Simulation summary

As measured, unstrained Cu (phase not stated) has a band gap of 0 eV (a metal, no gap). According to r2SCAN, 4H-Cu (+1.5% [11-20] uniaxial strain) has a theoretical bandgap energy of 0.00 eV. According to HSE06, rhombohedral ordered CdS0.5Te0.5 (R3m, rhombohedral) has a theoretical bandgap energy of 0.92 eV. Experimentally, unstrained RuSrO3 (orthorhombic) has a saturation moment per atom of 0.28 μB (low temperature). At the PW91 level, tetragonal perovskite RuSrO3 (I4/mcm, tetragonal) (+3% uniaxial deformation along [110], cell otherwise fixed) shows a net spin moment of 0.39 μB/atom. At the PBE level, MgGeP2 (I-42d) shows an orientationally averaged effective hole mass (harmonic average) of 0.270 m_0. At the r2SCAN level, InGa2Al3N6 (P3m1) (-2.4% biaxial strain in the (10-10) plane) shows a theoretical bandgap energy of 1.84 eV. At the r2SCAN level, HgCrO2 (Pnma) shows a largest local magnetic moment (spin contribution) of 2.880 Bohr magnetons. At the PBEsol level, Na2CuNbO4 (P-6m2) (remark: doubtful: it includes the strain energy of another functional's geometry) shows a formation energy from the elements of -1.61 eV atom⁻¹. At the PBEsol level, orthorhombic BiSr4Sb (Fmm2, orthorhombic) shows a theoretical bandgap energy of 0.00 eV.